low-density amorphous InGaZnO4 (5.24 g/cm³), In atom (bonded to 4 O and 1 H; to 5 O without the defect; 2.09 Å from the defect) at an O vacancy with one H 3.7 Å away (charge -1; as H on metal; the missing O was bonded to 1 In and 2 Zn; the metals nearest to the vacant site are In at 1.7 Å, Zn at 1.8 Å, Zn at 1.9 Å, Zn at 2.5 Å and Zn at 3.2 Å) | r²SCAN (remark: such values missed their lab check, which had only other elements; a learned potential made the glass; metals trap two of the electrons, and in HSE06 such forms are almost never as stable as charge +1) | ¹¹⁵In quadrupole coupling C_Q (eQV_zz/h): -226 MHz | electric field gradient asymmetry parameter: 0.02
amorphous oxide of In and Ga in the atomic ratio 1:1, In atom (bonded to 4 O; to 5 O without the defect; 2.44 Å from the defect) at an O vacancy (charge 0; the missing O was bonded to 3 In and 1 Ga; nearest metals In at 1.6 Å, In at 2.0 Å, Ga at 2.4 Å, In at 2.4 Å and In at 3.7 Å) | r²SCAN (remark: such values missed their lab check, which had only other elements; a learned potential made the glass) | ¹¹⁵In quadrupole coupling C_Q (eQV_zz/h): 182 MHz | electric field gradient asymmetry parameter: 0.61
amorphous In-Ga-Zn oxide (In:Ga:Zn = 2:3:1), In atom (bonded to 6 O; 3.48 Å from the defect) at an O vacancy holding two H (charge 0; as two H on metals; the missing O was bonded to 1 In and 2 Ga; nearest metals Ga at 2.0 Å, In at 2.1 Å, Ga at 2.5 Å, In at 3.0 Å and Ga at 3.4 Å) | HSE06 on r2SCAN geometries (remark: such values missed their lab check, which had only other elements; a learned potential made the glass; the sign means little, as η is near 1) | ¹¹⁵In quadrupole coupling C_Q (eQV_zz/h): 214 MHz
amorphous In-Ga-Zn oxide (In:Ga:Zn = 10:1:1), In atom (bonded to 5 O; 2.64 Å from the defect) at interstitial H (charge -1; as a hydroxyl; nearest metals In at 2.6 Å, In at 2.6 Å, In at 2.8 Å, In at 2.9 Å and Zn at 2.9 Å) | r²SCAN (remark: such values missed their lab check, which had only other elements; a learned potential made the glass; metals trap two of the electrons, and in HSE06 such forms are almost never as stable as charge +1; includes a lasting rearrangement of the glass) | ¹¹⁵In quadrupole coupling C_Q (eQV_zz/h): 233 MHz | electric field gradient asymmetry parameter: 0.47
amorphous oxide of In and Zn in the atomic ratio 5:1, In atom (bonded to 5 O and 1 H; to 6 O without the defect; 2.00 Å from the defect) at an O vacancy holding two H (charge +2; as one H on metal and a hydroxyl; the missing O was bonded to 3 In; nearest metals In at 2.0 Å, In at 2.1 Å, In at 2.3 Å, Zn at 3.4 Å and In at 3.6 Å) | LAK on r2SCAN geometries (remark: such values missed their lab check, which had only other elements; a learned potential made the glass) | ¹¹⁵In quadrupole coupling C_Q (eQV_zz/h): 69 MHz
amorphous In-Zn oxide (In:Zn = 2:1), In atom (bonded to 6 O; 3.68 Å from the defect) at an O vacancy with one H 3.8 Å away (charge -1; as H on metal; the missing O was bonded to 3 In and 1 Zn; the metals nearest to the vacant site are Zn at 1.8 Å, In at 1.8 Å, In at 2.2 Å, Zn at 2.9 Å and In at 3.2 Å) | LAK on r2SCAN geometries (remark: such values missed their lab check, which had only other elements; a learned potential made the glass; it may ionize in a larger cell; metals trap two of the electrons, and in HSE06 such forms are almost never as stable as charge +1) | ¹¹⁵In quadrupole coupling C_Q (eQV_zz/h): 211 MHz
amorphous oxide with a metal composition of In:Ga:Zn = 2:1:2, In atom (bonded to 4 O; to 5 O without the defect; 2.46 Å from the defect) at an O vacancy with one H 2.2 Å away (charge -1; as H on metal; the missing O was bonded to 3 In and 1 Ga; the metals nearest to the vacant site are Ga at 1.6 Å, In at 2.2 Å, In at 2.5 Å, In at 2.5 Å and Ga at 3.4 Å) | r²SCAN (remark: such values missed their lab check, which had only other elements; a learned potential made the glass; it may ionize in a larger cell; metals trap two of the electrons, and in HSE06 such forms are almost never as stable as charge +1) | ¹¹⁵In quadrupole coupling C_Q (eQV_zz/h): -243 MHz | electric field gradient asymmetry parameter: 0.65
amorphous In-Ga oxide (In:Ga = 1:2), In atom (bonded to 6 O; 3.93 Å from the defect) at an O vacancy (charge 0; the missing O was bonded to 2 In and 1 Ga; nearest metals In at 1.6 Å, Ga at 1.8 Å, In at 2.7 Å, Ga at 3.0 Å and Ga at 3.3 Å) | HSE06 on r2SCAN geometries (remark: such values missed their lab check, which had only other elements; a learned potential made the glass) | ¹¹⁵In quadrupole coupling C_Q (eQV_zz/h): -186 MHz